First-principles data

ilmenite NaSbO3 (R-3), no spin | r2SCAN | ΔEf -1.79 eV per atom
Fe11Ru5 (P4/mmm) | r2SCAN | ΔEf 0.03 eV per atom
Ca2MgIn8 (P4/mmm) | r2SCAN | ΔEf -0.30 eV per atom
orthorhombic LaScO3 (Pnma) | r2SCAN | ΔEf -3.83 eV per atom
tetragonal Ba2NbO4 (barium niobium oxide) (No. 139), non-spin-polarized | r2SCAN | ΔEf -3.02 eV per atom
orthorhombic Ir2Si (iridium silicide) (No. 62) | r2SCAN | ΔEf -0.49 eV per atom
monoclinic YS2 (yttrium sulfide) (No. 14) | r2SCAN | ΔEf -1.99 eV per atom
6H-TlZnF3 | r2SCAN | ΔEf -2.35 eV per atom
hexagonal intermetallic ReOs3 (No. 194) | r2SCAN | ΔEf -0.09 eV per atom
hcp Cd (P63/mmc) | r2SCAN | ΔEf 0.00 eV per atom [measured: Cd (α): formation enthalpy -0.14 kcal/mol (298 K, relative to gamma Cd)]
monoclinic RbNbOI4 (No. 5) | r2SCAN | ΔEf -1.35 eV per atom
triclinic Lu17MnAl6O36 (lutetium manganese aluminum oxide) (No. 1) | r2SCAN | ΔEf -3.62 eV per atom